{"formula": "C10H10OS", "sg": "P-1", "xc": "r²SCAN+rVV10", "electron effective mass at 6° from the b axis [m0]": 2.1, "electron effective mass along a direction 9° from [001] [m0]": 4.0, "effective electron mass at 11° to the a* axis [m0]": 8.1}
{"formula": "Rb4AuBrCl2", "sg": "I4/mmm", "xc": "r²SCAN+rVV10", "m_e* (∥ ab) [m0]": 0.61, "conduction-band effective mass along c [m0]": 11}
{"formula": "K4Ho3BiTe8", "sg": "R-3m", "xc": "r²SCAN+rVV10", "m_e* (∥ ab) [m0]": 0.58, "conduction-band effective mass along c [m0]": 0.86}
{"formula": "BiMgTaO5", "sg": "Pbca", "xc": "r²SCAN", "conduction-band effective mass along c [m0]": 0.71, "electron effective mass along b [m0]": 1.2, "m_e*[100] [m0]": 1.5}
{"formula": "Ca2LaFe3O8", "sg": "Pmc21", "xc": "r²SCAN+U", "conduction-band effective mass along c [m0]": 5.0}
{"formula": "Li2AgNpO6", "sg": "C2/m", "xc": "r²SCAN", "remark": "Its Ag is formally divalent, but has no moment here. Opposed spins weren't tried, and may lie lower and have a far wider gap, so this state and its values may be false", "conduction-band effective mass along c [m0]": 0.79, "electron effective mass along b [m0]": 0.82}
{"formula": "NaBaSeF", "sg": "P4/nmm", "xc": "r²SCAN+rVV10", "m_e* (∥ ab) [m0]": 0.35, "conduction-band effective mass along c [m0]": 0.46}
{"formula": "Co2AlO4", "sg": "Imma", "xc": "r²SCAN+U", "conduction-band effective mass along c [m0]": 0.77, "electron effective mass along b [m0]": 1.1, "m_e*[100] [m0]": 1.2}
{"formula": "holmium sesquisulfide", "sg": "Pnma", "xc": "r²SCAN", "electron effective mass along b [m0]": 0.36, "conduction-band effective mass along c [m0]": 0.48, "m_e*[100] [m0]": 0.57}
{"formula": "In2(BF4)F", "sg": "Cm", "xc": "r²SCAN+rVV10", "m_e*[100] [m0]": 0.051, "electron effective mass along b [m0]": 1.3, "conduction-band effective mass normal to the (001) plane [m0]": 47}
{"formula": "CsKGeS3", "sg": "C2/m", "xc": "r²SCAN+rVV10", "electron mass 18° off the [101] direction [m0]": 0.84, "electron effective mass along b [m0]": 0.98, "electron mass 5° off the [10−1] direction [m0]": 3.2}
{"formula": "Cs2RbAs", "sg": "P63/mmc", "xc": "r²SCAN+rVV10", "m_e* (∥ ab) [m0]": 0.22, "conduction-band effective mass along c [m0]": 0.20}
{"formula": "CsBiCdTe3", "sg": "Cmcm", "xc": "r²SCAN+rVV10", "conduction-band effective mass along c [m0]": 0.055, "m_e*[100] [m0]": 1.2, "electron effective mass along b [m0]": 33}
{"formula": "La3AgSiS7", "sg": "P63", "xc": "r²SCAN", "m_e* (∥ ab) [m0]": 2.0, "conduction-band effective mass along c [m0]": 0.69}
{"formula": "InSnTe3", "sg": "P-31m", "xc": "r²SCAN+rVV10", "m_e* (∥ ab) [m0]": 0.24, "conduction-band effective mass along c [m0]": 0.30}
{"formula": "AgIrF6", "sg": "R-3", "xc": "r²SCAN", "m_e* (∥ ab) [m0]": 11, "conduction-band effective mass along c [m0]": 9.7}